Simulation summary

* Nb4Gd3O3 (I4/mmm): r2SCAN maximum atomic magnetic moment μ_max 6.95 μB, saturation magnetic polarisation Js 0.00 T, magnitude of the spin polarization at the Fermi level 0.00 %, FM stabilisation energy against the most favourable competing order -22 meV per magnetic atom
* Cr3Pt2Te4 (P3m1): r2SCAN (remark: the magnetic order is undecided) maximum atomic magnetic moment μ_max 3.30 μB, saturation magnetic polarisation Js 0.21 T, magnitude of the spin polarization at the Fermi level 89 %
* BiNi2Fe (Pmna): r²SCAN+rVV10 (remark: the magnetic order is undecided) maximum atomic magnetic moment μ_max 3.17 μB, saturation magnetic polarisation Js 0.71 T, magnitude of the spin polarization at the Fermi level 39 %, FM stabilisation energy against the most favourable competing order 0.0 meV per magnetic atom
* Mn2Be2Zn9As2Te10 (P4_2/nmc): r²SCAN+rVV10 maximum atomic magnetic moment μ_max 3.97 μB, saturation magnetic polarisation Js 0.00 T, FM stabilisation energy against the most favourable competing order -432 meV per magnetic atom
* InAg2SbO6 (Fmmm): r²SCAN+rVV10 maximum atomic magnetic moment μ_max 0.22 μB, saturation magnetic polarisation Js 0.00 T, FM stabilisation energy against the most favourable competing order -10 meV per magnetic atom
* Mn2Re4O16(O2)·12H2O (P-1): r²SCAN+rVV10 maximum atomic magnetic moment μ_max 3.21 μB, saturation magnetic polarisation Js 0.00 T, FM stabilisation energy against the most favourable competing order -23 meV per magnetic atom
* MnPd3Au5 (Imm2): r2SCAN (remark: the magnetic order is undecided) maximum atomic magnetic moment μ_max 4.30 μB, saturation magnetic polarisation Js 0.37 T, magnitude of the spin polarization at the Fermi level 0.00 %, FM stabilisation energy against the most favourable competing order 6 meV per magnetic atom
* AlTiSc2 (Fm-3m): r2SCAN maximum atomic magnetic moment μ_max 1.79 μB, saturation magnetic polarisation Js 0.00 T, magnitude of the spin polarization at the Fermi level 0.00 %, FM stabilisation energy against the most favourable competing order -13 meV per magnetic atom
* AlMn6Si (P4/mmm): r2SCAN maximum atomic magnetic moment μ_max 3.55 μB, saturation magnetic polarisation Js 0.35 T, magnitude of the spin polarization at the Fermi level 77 %, FM stabilisation energy against the most favourable competing order -195 meV per magnetic atom
* VNbAl2Te6 (C2/m): r²SCAN+rVV10 (remark: the magnetic order is undecided) maximum atomic magnetic moment μ_max 2.14 μB, saturation magnetic polarisation Js 0.08 T, magnitude of the spin polarization at the Fermi level 27 %, FM stabilisation energy against the most favourable competing order 3 meV per magnetic atom
* MgCr(CO3)2 (P2/c): r²SCAN+U+rVV10 maximum atomic magnetic moment μ_max 3.17 μB, saturation magnetic polarisation Js 0.00 T, FM stabilisation energy against the most favourable competing order -5 meV per magnetic atom
* TiNbCrMnNi (P4mm): r2SCAN maximum atomic magnetic moment μ_max 3.41 μB, saturation magnetic polarisation Js 0.06 T, magnitude of the spin polarization at the Fermi level 1 %